Calculated properties

[r2SCAN] ZnCdNaF₆ (P4₂nm): calculated bandgap energy = 0.0 eV
[r2SCAN] Ag₄La₅ (C2/m): mean Bader basin volume V_Bader of La = 29.5 Å3, mean Bader basin volume V_Bader of Ag = 31.3 Å3
[r²SCAN+U] Na3Ni5O10 (P-1): max. atomic-sphere spin moment m_s = 0.96 Bohr magnetons
[r2SCAN] RhFeCr₂N (Pmm2): size of the N NMR quadrupolar coupling C_Q = 1.44 MHz, highest-frequency N NQR line = 1.15 MHz
[r²SCAN+U] Nb₂Fe₄O₉ (Cc): formation energy per atom = -2.2 eV/atom
[r²SCAN+rVV10] Bi₅Sr₈Cl (I4̄): calculated bandgap energy = 0.8 eV
[r²SCAN+rVV10] KNaY2Cl8 (P2/m): NN Y–Cl separation = 2.58 Å, NN Na–Cl separation = 2.74 Å, NN K–Cl separation = 2.97 Å
[r²SCAN+rVV10] InSb₂Se (Cm): bare intraband plasma frequency ħω_p = 2.66 eV, lowest unscreened intraband plasma energy over electric-field directions = 2.26 eV, lowest plasmon excitation energy = 14.75 eV, absorptance averaged over the solar spectrum in the opaque limit = 45 %, visible light transmittance of a 10 nm film = 17 %, spectral extent of optical hyperbolicity = 0.00 eV
[r2SCAN] Sc₂CO (C2/c): ρλ product along the least favorable axis = 373 ×10⁻¹⁶ Ω m²
[r2SCAN] Pd₂KF₅ (Pnma): NN Pd–F separation = 1.97 Å, NN K–F separation = 2.72 Å
[r2SCAN] Ti₂GeC (R3̄m): interband part of Im ε(ω) at a photon energy of 0.5 eV = 35, interband part of Im ε(ω) at a photon energy of 0.75 eV = 31, interband part of Im ε(ω) at a photon energy of 1 eV = 24, interband part of Im ε(ω) at a photon energy of 1.25 eV = 23, interband part of Im ε(ω) at a photon energy of 1.5 eV = 20, interband part of Im ε(ω) at a photon energy of 2 eV = 17
[r2SCAN] AuCa₂As₂ (C2/m): mean Bader basin volume V_Bader of Ca = 14.4 Å3, mean Bader basin volume V_Bader of Au = 27.6 Å3, mean Bader basin volume V_Bader of As = 30.9 Å3
[r2SCAN] Ta₂Al₂Sr₄Li₂ON₈ (P2₁/c): number of electrons in occupied 2p states per N atom = 4.5, mean energy of the filled nitrogen 2p states measured from the valence band edge = -2.03 eV
[r²SCAN+rVV10] Ag₃TeSe₂ (C2/m): plasma energy = 2.46 eV, Fermi velocity v_F (rms) = 4.22 ×10⁵ m/s, ρλ = 37.1 ×10⁻¹⁶ Ω m², lowest free-carrier plasma energy = 1.43 eV, maximum plasma frequency = 3.30 eV, ρλ product along the best axis = 23.2 ×10⁻¹⁶ Ω m²
[r²SCAN+rVV10] Rb₆O₅AsCl (F4̄3m): energy separation between the two highest valence bands = 0.00 eV
[r²SCAN+rVV10] ScY₄Se₇ (Cm): calculated bandgap energy = 0.0 eV